First-principles data

According to DD-r²SCAN, a Si vacancy in quartz (SiO2) [#154] (total magnetic moment 0 μB for q = -2 and 1 μB for q = -3) (remark: a lower electronic state was found; an unsure charge correction; one vibration describes it poorly; such barriers missed their lab check, and real ones can be far lower) has a classical capture barrier from the configuration-coordinate curves (electron capture at charge -2) of 0.10 eV and a Marcus capture barrier (electron capture at charge -2) of 0.06 eV. At the LAK level, Ti2Ga3 [#83] (after r2SCAN structural relaxation) shows a ballistic conductance per area (across the (001) plane) of 0.393 ×10¹⁵ S/m², a ballistic conductance per area (across the (100) plane) of 0.499 ×10¹⁵ S/m², a ballistic conductance per area (across the (110) plane) of 0.500 ×10¹⁵ S/m², a ballistic conductance per area (across the (101) plane) of 0.450 ×10¹⁵ S/m² and a ballistic conductance per area (across the (111) plane) of 0.464 ×10¹⁵ S/m². According to harmonic transition-state theory on RPBE//rev-vdW-DF2, AlH2(N(CH3)3)(a) → AlH2(a) + N(CH3)3(a) on mixed Al/Co-terminated CoAl (110) has a log10 of the forward rate constant in s⁻¹ (200 °C) of 7.3, a log10 of the forward rate constant in s⁻¹ (300 °C) of 8.4, a log10 of the forward rate constant in s⁻¹ (400 °C) of 9.1 and a log10 of the backward rate constant in s⁻¹ (300 °C, per site at unit coverages) of 11.3. At the rev-vdW-DF2 level, BiI3-type VBr3 (remark: open d shells are described poorly without a U) shows a highest phonon frequency, without LO-TO splitting of 260 cm-1, a zero-point energy of 0.024 eV/atom and a vibrational entropy at 298 K per mole of formula units of 163.6 J/(mol K). At the ωB97M-V//ωB97X-D3(BJ) level, the gas-phase dissociation InH2(iPr)⁺ → InH(iPr) + H⁺ (remark: not checked against measurements) shows a dissociation energy at 0 K of 8.66 eV. According to ωB97M-V/SMD//B3LYP-D4, the aqueous cleavage of the Si-O bond of Si(OSiH3)2(OH)-OSiH3 (a cluster model of SiO2) by F⁻ (3 further explicit waters, etchant at 1 mol/L, associative path) (remark: this method missed its lab check) has a Gibbs energy barrier at 25 °C (largest rise from the reactants or any minimum reached first) of 73.8 kJ/mol, a log10 of the Eyring rate per bond in s⁻¹ (25 °C, 1 mol/L of etchant) of -0.1 and a log10 of the second-order Eyring rate constant per bond in L mol⁻¹ s⁻¹ (25 °C, dilute limit) of -0.1. At the r²SCAN level, the La_Hf defect in an MIM stack of orthorhombic Hf0.5Zr0.5O2 between W(001) electrodes (2.4 Å from the outer electrode plane, interface 1, nearest neighbours 6 O, 7.5×10¹³ per cm²) (remark: one site in one model; includes another atom's leaving its site; not checked against measurements) shows a formation energy at the electrode's Fermi level (against double hcp La and hcp Hf) of -0.72 eV. According to HISS, H_i in a-In-Ga-O (In:Ga = 1:5) (N = 180 atoms, sample 8) (remark: a learned potential made the glass; not checked against measurements) has a transition level below conduction band (+1/-1, between each charge's most stable site, counting only the hydride at -1) of -0.03 eV and a transition level below conduction band (+1/-1, between each charge's most stable site) of 0.21 eV. At the HSE06 + transition-state theory with a kT/h prefactor level, a regular O atom near the interface of amorphous Al2O3 on β-Ga2O3(-201) (2.6 Å into the amorphous Al2O3 from interface 2, total charge +1, reaction: O-H → H on another O, sought towards the channel's middle) (remark: one path at one site in one model; the products have a lower arrangement; not checked against measurements) shows a log10 of the zero-point-corrected reverse rate per second (at 125 °C) of 4.1 and a log10 of the zero-point-corrected reverse rate per second (at 400 °C) of 7.9. According to ωB97M-V/SMD//B3LYP-D4, the intermediate in the aqueous cleavage of the Hf-N bond of Hf(OH)3-NHHf(OH)3 (a cluster model of the oxidised surface of a nitride of Hf) by HF2⁻ (3 further explicit waters, etchant at 1 mol/L, a path on which the metal first binds the new group; at this point: with the bond whole and a new group other than water on the metal) has a Hf-N Wiberg bond order (bond to the leaving group) of 0.47, an intrinsic atomic orbital charge on the central Hf of 1.74 e, an intrinsic atomic orbital charge on the leaving N of -0.99 e and a Hf-F Wiberg bond order (new bond) of 0.63. According to r²SCAN, Au at the Al position in wurtzite AlN (most favourable atomic arrangement for each defect charge) (remark: not checked against measurements) has a relaxation volume (charge 0) of 9.3 Å³, a slope of the formation energy with tensile biaxial strain in the (001) plane (charge 0) of -197 meV/%, a slope of the formation energy with tensile strain under uniaxial stress along [100] (charge 0, minimum over orientations) of -117 meV/% and a slope of the formation energy with tensile strain under uniaxial stress along [100] (charge 0, maximum over orientations) of -47 meV/%. According to ωB97M-V/SMD//B3LYP-D4, Si-N bond breaking by H2O, with assistance from H3PO4, in the water-solvated Si(NH2)3-NHCH3 cluster model of SiCN (explicit solvation by 3 further H2O, 1 mol dm⁻³ etchant, by an associative mechanism) (remark: this method missed its lab check; probably overstates the barrier, as another protonated group would leave first; another path, with a much lower barrier, may be taken instead; ωB97M-V's Si-N barriers are far below those from measured etch rates) has a gas-phase electronic part of the Gibbs energy barrier at 25 °C of -9.1 kJ/mol, a continuum solvation part of the Gibbs energy barrier at 25 °C of 65.0 kJ/mol, a zero-point part of the Gibbs energy barrier at 25 °C of -9.3 kJ/mol, a thermal enthalpy part of the Gibbs energy barrier at 25 °C of 1.2 kJ/mol and an entropic (-TΔS) part of the Gibbs energy barrier at 25 °C of -4.0 kJ/mol.